Calculated properties

- NbMoCr2C2 (niobium molybdenum chromium carbide) (P4mm, No. 99), neutral H in an interstitial position (H_i), 24-atom cell, μ_i = μ_i(pure element): r2SCAN formation energy 0.15 eV
- CuAuO2 (copper gold oxide) (P63/mmc, No. 194), substitutional S impurity at the O site (SO), 1 out of 16: HSE06 density of states within about 0.4 eV of the Fermi level 0.177 states/eV per atom, largest spin moment on one atom 1.004 μB
- Ag3MnF7 (Cm), (010) surface, 7.1 Å film: PBEsol mean distance to the nearest neighbour 1.955 Å, distance between the film's outermost nuclei 6.985 Å, shortest distance between two atoms 1.793 Å
- chalcopyrite silver indium selenide (110) surface (I-42d, No. 122), thickness t = 6.4 Å: LDA (remark: doubtful: it includes the strain energy of another functional's geometry) surface energy 0.41 J/m²
- Ni2In2Bi intermetallic (P3m1, No. 156), (11-20) surface plane, thickness t = 6.6 Å: HSE06 density of states within about 0.2 eV of the Fermi level 0.331 states/eV per atom
- Y2AgSe (yttrium silver selenide) (Cmcm, No. 63), (001) surface plane, thickness t = 4.1 Å: HISS (remark: doubtful: it includes the strain energy of another functional's geometry) surface energy 1.04 J/m²
- CaCuBi intermetallic (P4/nmm, No. 129): r2SCAN bulk modulus 50 GPa
- CaIrGaSn intermetallic (Cmc21, No. 36): PET-OMAD-S (machine-learned potential) formation energy -0.60 eV per atom
- Ta3Al (Cmcm), (001) surface, 7.0 Å film: PBEsol calculated band gap 0.00 eV; vs lab value: bulk Ta3Al (phase not stated): band gap = 0 eV (metallic, no gap)
- tin sesquisulfide, substitutional P impurity at the S site (PS) (2-fold site) in a sheet, 1 out of 18: r2SCAN lattice constant a 3.714 Å, lattice constant b 10.66 Å, height between the outermost atoms 3.796 Å, mean distance from the doped site to its 2 nearest neighbours 2.633 Å, change in area per atom 0.055 %
- enargite-type copper selenophosphate, substitutional Sn impurity at the Se site (SnSe) (site 2 of 3), 1 out of 16: HSE06 (remark: doubtful: it includes the strain energy of another functional's geometry) substitution energy 2.16 eV
- TlIO4 (I41/a), (100) surface, 8.8 Å film: PET-MAD-S 1.6 (machine-learned potential) surface energy 0.26 J/m²
- Co2NiCu2 (I4mm), (110) surface, 3.5 Å film: r2SCAN (remark: doubtful: it includes the strain energy of another functional's geometry) surface energy 2.11 J/m²
- TiNbMo2N4 (titanium niobium molybdenum nitride) (P-6m2, No. 187), neutral Nb-on-Mo antisite (NbMo), 32-atom cell, μ_i = μ_i(pure element): PBEsol formation energy -1.15 eV
- NiAgAl3 (R3m), neutral Ni-on-Al antisite (next to 3 Ni), 35-atom cell: r²SCAN+rVV10 density of states within about 0.4 eV of the Fermi level 0.503 states/eV per atom
- Cd4ZnSeTe4 (I-4m2), (100) surface, 6.7 Å film: r2SCAN ionization energy 5.47 eV
- TaRh3 intermetallic, slab cut parallel to the (111) plane, roughly 11 angstroms thick: vdW-DF3-opt2 calculated band gap 0.00 eV
- Sc2AgGa2 intermetallic (P4/mbm, No. 127): r2SCAN density of states within about 0.2 eV of the Fermi level 0.606 states/eV per atom
- NbMoO4 (niobium molybdenum oxide) (I-4m2, No. 119), neutral Nb-on-Mo antisite (NbMo), 30-atom host supercell: HSE06 density of states within about 0.4 eV of the Fermi level 0.101 states/eV per atom
- CrMnAl intermetallic (I4mm, No. 107), (100) surface plane, thickness t = 5.7 Å: PBEsol (remark: doubtful: the cell's symmetry or starting geometry may have kept it from a lower structure) magnetic moment 0.16 μB per atom
- ordered Ta0.5Nb0.5Co2Al (P4/mmm, No. 123): PBEsol density 9.163 g/cm³, mean distance to the nearest neighbour 2.549 Å, mean distance from Nb to its 8 nearest neighbours 2.553 Å, mean distance from Ta to its 8 nearest neighbours 2.547 Å
- NaCaCrH6 (sodium calcium chromium hydride) (F-43m, No. 216), substitutional Mn impurity at the Cr site (MnCr), 1 out of 4: optB86b-vdW net spin moment of the cell 11 μB, largest spin moment on one atom 2.745 μB
- AsP5, ultrathin sheet: sX-LDA calculated widest gap near the Fermi level 1.296 eV, calculated gap between filled and empty levels 1.296 eV
- trinickel phosphide (001) surface (Cmcm, No. 63), thickness t = 6.6 Å: HISS work function 4.02 eV